Calculated properties

cubic BN (F-43m) doped with Si on 6.25% of the N sites (5.3×10²¹ cm⁻³), ordered neutral dopants, r2SCAN lattice parameters of the pristine host, site symmetry -43m, spin-orbit coupling neglected by r2SCAN (remark: not checked against measurements; another form is close in energy, and other methods may prefer it; its carriers are neither clearly free nor bound; the valence band edge is ill-defined) -> calculated mean energy of the minority-spin in-gap impurity band above the valence band maximum 1.72 eV, calculated lowest energy of the in-gap impurity band in the minority-spin channel with respect to the valence band edge 1.32 eV, calculated highest energy of the dopant-induced gap band in the minority spin channel with respect to the VBM 2.27 eV, minority-spin (↓) in-gap IB filling 67 %, Si contribution to the minority-spin impurity band in the band gap 27 %, contribution of the atoms neighboring Si to the minority-spin in-gap impurity band 33 %